First-principles data

Formula  Symmetry  Case  Method  Remark  Result
TaAs  #109  freestanding (100) thin film (t = 0.52 nm), at 300 K, for charge transport in the [001] direction in a slab of 3 atomic planes  RPBE on rescaled r²SCAN geometries  not checked against measurements  ballistic conductance per width (Fermi level shifted by -0.2 eV) 1.51 G₀/nm; ballistic conductance per width (Fermi level shifted by -0.1 eV) 1.40 G₀/nm; ballistic conductance per width (Fermi level shifted by +0.1 eV) 1.51 G₀/nm; ballistic conductance per width (Fermi level shifted by +0.2 eV) 1.46 G₀/nm
the gas-phase dissociation AcOH → CH2C(O)OH + H  -  parent molecule: acetic acid  CCSD(T)//ωB97X-D3(BJ)  not checked against measurements  bond dissociation energy at 0 K 4.20 eV
Cu substituting for Al at the Σ9 (221)[1-10] symmetric tilt grain boundary in CsCl-type RuAl  -  one impurity atom per 0.80 nm²  RPBE  not checked against measurements  Rice-Wang change in the work of separation per solute atom (negative if embrittling) (solute at its most stable site on either fracture surface) -0.36 eV
a-Ta2O5  -  reaction Ta-O + NH3 → Ta-NH2 + H-O of one molecule with one Ta-O bond, 3-bond average, typical sites  rev-vdW-DF2 on r²SCAN+rVV10 geometries  barely checked against measurements; a learned potential made the glass; probably about 0.2 eV too low, to judge by coupled cluster on molecules; the search is unsure in glasses with a metal; at some sites the attacked bond doesn't fully break; at some sites a higher saddle may lie on the way  transition-state energy (relative to the free gas and the empty glass) 1.83 eV